Calculated properties

GW (G₀W₀@r²SCAN) predicts that Na2SeO4 (Fddd) has a calculated minimum direct band gap of 7.54 eV, a Z(VBM) of 0.79, a quasiparticle weight at the conduction band minimum of 0.86, a bandgap calculated with spin–orbit coupling (SOC) of 7.47 eV and a calculated smallest same-k valence-to-conduction gap with SOC of 7.54 eV. r²SCAN predicts that monoclinic sodium actinium tantalum oxide NaAc$_2$TaO$_6$ (P2$_1$/c, No. 14) has a calculated energy gap of 4.7 eV. r²SCAN predicts that Ta3AsP6O24 (R3) has a hole eff. mass (ab plane) of 7.2 m_0 and a c-axis hole effective mass of 7.3 m_0. r²SCAN+rVV10 gives RbTlB2Cl8 (P-3) an electric field gradient V$_{zz}$ at B of -0.124 ×10²¹ V/m², a B quadrupolar asymmetry parameter η$_Q$ of 0.00, an abs(C$_Q$) for B of 0.122 MHz and a highest NQR transition frequency for B of 0.061 MHz. r²SCAN predicts that tetragonal Ni-Cu-Au compound NiCu$_2$Au (P4/mmm, No. 123) has a real part of the dielectric function at 633 nm of -11 and an imaginary part of the dielectric constant at a wavelength of 633 nm of 18. r²SCAN predicts that Y6Ag3Al (P21/m) has an Y-4d N(E$_F$) per eV per Y atom of 0.92, an Ag-4d N(E$_F$) per eV per Ag atom of 0.052 and an Al-3p N(E$_F$) per eV per Al atom of 0.30. r²SCAN+U gives monoclinic CaVSi$_2$O$_6$ (C2/c, No. 15) a dE_g/dP of 11.0 meV/GPa, a calculated volumetric deformation potential of the energy gap of -1.23 eV, a calculated change in the smallest direct energy gap per unit volumetric strain of -1.26 eV, a logarithmic volume derivative of the magnetic moment of 0.18 and a bulk modulus under hydrostatic loading of 111 GPa. r²SCAN gives cubic erbium magnesium sulfide Er$_2$MgS$_4$ (Fd$\bar{3}$m, No. 227) a first-neighbor distance r(Mg–S) of 2.49 Å and a first-neighbor distance r(Er–S) of 2.71 Å. HSE06 gives tetragonal magnesium iron phosphide MgFe$_2$P$_2$ (I4/mmm, No. 139) a calculated energy gap of 0.0 eV. r²SCAN+rVV10 shifted to the HSE06 gap gives Sr2CeThAs4 (P2/m) a long-wavelength index of refraction of 3.58, an ion-clamped dielectric constant of 12.8, a refractive index at 589 nm of 3.20, a double refraction at long wavelengths of 0.407, a birefringence (λ = 589 nm) of 0.083 and a direct absorption onset at α = 1 μm⁻¹ of 1.07 eV. r²SCAN predicts that tetragonal strontium rhodium palladium antimonide SrRhPdSb$_2$ (P4/nmm, No. 129) has a Sr-4d N(E$_F$) per eV per Sr atom of 0.37, a Rh-4d N(E$_F$) per eV per Rh atom of 0.52, a Pd-4d N(E$_F$) per eV per Pd atom of 0.33, a Sb-5s N(E$_F$) per eV per Sb atom of 0.054 and a Sb-5p N(E$_F$) per eV per Sb atom of 0.45. r²SCAN gives KCO2N6 (P-1) an electron effective mass m* of 3.60 m_0. r²SCAN+rVV10 predicts that Na2CuAuTe2 (P-6m2) has an average QTAIM atomic volume of Na of 9.9 Å³, an average QTAIM atomic volume of Cu of 20.5 Å³, an average QTAIM atomic volume of Au of 29.6 Å³ and an average QTAIM atomic volume of Te of 39.2 Å³. r²SCAN predicts that YSc2ZrN4 (R3m) has an elastic shear modulus of 158 GPa, a Young's modulus of elasticity of 380 GPa, a Poisson's ratio ν of 0.20, a mass density of 5.50 g cm⁻³, a bulk modulus under hydrostatic loading of 211 GPa and a universal elastic anisotropy (A$_U$) of 0.00. r²SCAN+rVV10 predicts that orthorhombic francium silver protactinium sulfide FrAgPaS$_3$ (Cmcm, No. 63) has a ΔE$_{hull}$ of 48 meV atom⁻¹, a mass density of 6.42 g cm⁻³ and a formation enthalpy with spin-orbit coupling of -1.459 eV per atom. r²SCAN+rVV10 gives monoclinic C$_5$H$_{10}$N$_2$O$_6$ (P2$_1$, No. 4) an electron effective mass m* of 35.00 m_0.